Computed values

We ran GGA-PBEsol on the band of the bend of CH bonded to two C and Hf (mixed with the bend of OH bonded to Si; skeletal bend at CH bonded to two C and Hf; the 5th highest in wavenumber of 5 such; 9 modes per cell) at the reacting site after the step O-Hf(C5H5)2Cl* + H2O → O-Hf(C5H5)2(OH)* + HCl (earlier: HfCp2Cl2 binds at O-H and loses Cl as HCl) on α-cristobalite SiO2(101) with 4.9 single silanols per nm² (1.6 nm² cell) (remark: not checked against measurements; another conformer than in r2SCAN+rVV10; the product may have lower forms) and found that its integrated IR absorption intensity per cell, polarised along the surface normal is 99 km/mol.